hybrid DFT (HSE06) predicts that oxygen vacancy near the HfSiO4/Si(001) interface (interface 1: HfSiO4/top Si(001) face, depth into amorphous HfSiO4: 5.6 Å, site coordination: 1 Hf + 1 Si) (remark: one site in one model; a metastable level; not converged with the cell's size; a lower structure may be missing; this method missed its lab check) has a transition level above valence band of Si (+2/+1) of 0.02 eV, a transition level below conduction band of Si (+2/+1) of 1.10 eV, a transition level above valence band of amorphous HfSiO4 (+2/+1) of 2.93 eV and a transition level below conduction band of amorphous HfSiO4 (+2/+1) of 2.97 eV.

hybrid DFT (HSE06) gives C on O's site with added H near the interface of amorphous HfO2 on amorphous InGaZn4O7 (6.2 Å into the amorphous InGaZn4O7 from interface 1) (remark: one site in one model; shallow levels aren't counted; includes a wider rearrangement of the stack) a stable charge across the gap of amorphous InGaZn4O7 of 7 e.

PBEsol (partly with r2SCAN force constants) + T-matrix gives aluminum at an interstitial site in MgO (magnesia) (defect charge of +3) (remark: not checked against measurements; the defect's scattering is probably a little low; a charged defect's resonance can depend on the cell's size) a lowest resonant phonon-scattering frequency (sharp or broad, from the scattering phase shifts) of 3.8 THz.

DFT (r2SCAN) gives a defect pair of beryllium at an interstitial site and a zinc-on-gallium substitution in GaN (gallium(III) nitride) (charge +1, Cs symmetry, local vibrational mode: the 5th highest of 7, in a phonon gap) a share of the mode's kinetic energy (on the defect's Be) of 0.47, a share of the mode's kinetic energy (on an N 1.75 Å from the defect's Be) of 0.19, a share of the mode's kinetic energy (on an N 1.65 Å from the defect's Be, the higher in share of 2 such) of 0.07, a share of the mode's kinetic energy (on an N 1.65 Å from the defect's Be, the lower in share of 2 such) of 0.07, a share of the mode's kinetic energy (on a Ga 2.27 Å from the defect's Be, the higher in share of 2 such) of 0.03 and a share of the mode's kinetic energy (on a Ga 2.27 Å from the defect's Be, the lower in share of 2 such) of 0.03.

RPBE on r2SCAN geometries predicts that solute Ga atoms in TiN (titanium mononitride) [No. 225] (rich limits from the elemental reference phases or the onset of spontaneous vacancy formation, neglecting secondary compound phases) (remark: not checked against measurements) has an equilibrium activation energy of diffusion as an interstitial, from its most stable site (Ti-rich) of 8.07 eV and an equilibrium activation energy of diffusion as an interstitial, from its most stable site (N-rich) of 9.83 eV.

DD-PBE0 on HSE06 geometries gives a defect pair of a fluorine-on-oxygen substitution and a carbon-on-oxygen substitution in sapphire (aluminium oxide) (net charge +1, spin quantum number 1, approx. C1 local symmetry) (remark: such values missed their lab check; the ground state is unsure; not corrected for spin contamination; values under 150 MHz may be the supercell's) a zero-field splitting D (spin-spin part only) of 21293 MHz and a size of the zero-field splitting E (spin-spin part only) of 130 MHz.

DFT (r2SCAN) predicts that a Ga atom (bonded to 4 O at 1.79 to 1.92 Å) in a-InGaO (In:Ga = 1:2) (quenched structure 4, no defects) (remark: such values missed their lab check; a learned potential made the glass) has a quadrupole coupling C_Q of ⁷¹Ga of -24.2 MHz and a field-gradient asymmetry η of 0.54.

r2SCAN molecular dynamics predicts that one impact of a neutral 5 eV Cl atom on HfO2(-111) (monoclinic, fluorinated, 18.3 F/nm²) (normal incidence, aimed 0.1 Å from the highest Hf atom, on a line passing 0.54 Å from an F 1.8 Å above the top and 0.10 Å from an Hf at the top, slab at 0 K, depths below the host's highest atom, negative above it) (remark: one trajectory, not a mean) has a distance from the projectile to its nearest atom (at 104.8 fs) of 2.50 Å, a distance from the projectile to its nearest atom (at 140.8 fs) of 2.37 Å, a distance from the projectile to its nearest atom (at 249.6 fs) of 2.81 Å, a distance from the projectile to its nearest atom (at 363.6 fs) of 3.10 Å, a distance from the projectile to its nearest atom (at 441.6 fs) of 2.91 Å and a distance from the projectile to its nearest atom (at 567.6 fs) of 3.45 Å.